Simulation summary

triclinic SnCoCl2F4 (space group P-1)
functional: r2SCAN
remark: doubtful: it relaxed to a cell whose proportions differ from the given one's by over 8%
computed bandgap: 1.7 eV